1. R-3c α-Ga2O3 with 1.56% Ce_Ga (Ce concentration 6.5×10²⁰ cm⁻³), periodically doped with neutral impurities, r2SCAN cell parameters from before doping, excluding SOC: TASK on r2SCAN geometries (remark: not checked against measurements; dopant states pin the Fermi level, so the carrier count is an estimate) share of the conduction band edge on Ce 0.7 %, spin splitting of the conduction band edge (minority minus majority) 0.005 eV